| crystal | symmetry | case | functional | remark | Bader charge of the Ge atom (defect charge +1) [e] |
|---|---|---|---|---|---|
| S3SeZn4 | P-43m, no. 215 | substitutional germanium impurity at the sulfur site (Ge_S), ordered alloy | r2SCAN | this charge state isn't settled | -0.13 |